RPBE predicts that the (11-21) surface of TbPdAl (space group P-62m) has a DFT-RPBE adsorption energy Ead of molecularly adsorbed N2 of -0.38 eV.